{"compound": "intermetallic Sc₂Fe", "space_group": "C2/m", "method": "r²SCAN", "plasma energy [eV]": 1.71, "rms electron group velocity at EF [×10⁵ m/s]": 1.72, "ρλ [×10⁻¹⁶ Ω m²]": 32.4, "minimum unscreened plasma frequency [eV]": 1.44, "maximum Drude plasma frequency [eV]": 2.09, "figure of merit ρλ along the optimal transport axis [×10⁻¹⁶ Ω m²]": 24.5}
{"compound": "intermetallic Ni₃CuBe₂", "space_group": "P4/mmm", "method": "r²SCAN", "plasma energy [eV]": 5.56, "rms electron group velocity at EF [×10⁵ m/s]": 5.86, "ρλ [×10⁻¹⁶ Ω m²]": 10.3, "minimum unscreened plasma frequency [eV]": 5.55, "maximum Drude plasma frequency [eV]": 5.57, "figure of merit ρλ along the optimal transport axis [×10⁻¹⁶ Ω m²]": 9.09}
{"compound": "intermetallic ScHfZnAl", "space_group": "F4̄3m", "method": "r²SCAN", "plasma energy [eV]": 2.86, "rms electron group velocity at EF [×10⁵ m/s]": 3.54, "ρλ [×10⁻¹⁶ Ω m²]": 23.9}
{"compound": "Hf₃ZnN (hafnium zinc nitride)", "space_group": "Cmcm", "method": "r²SCAN", "plasma energy [eV]": 3.91, "rms electron group velocity at EF [×10⁵ m/s]": 3.95, "ρλ [×10⁻¹⁶ Ω m²]": 13.8, "minimum unscreened plasma frequency [eV]": 2.64, "maximum Drude plasma frequency [eV]": 5.42, "figure of merit ρλ along the optimal transport axis [×10⁻¹⁶ Ω m²]": 8.03}